DFT results

| Compound | Symmetry | Method | Volume [Å³/atom] |
|---|---|---|---|
| CuFeF6 | P312 | r²SCAN | 11.1 |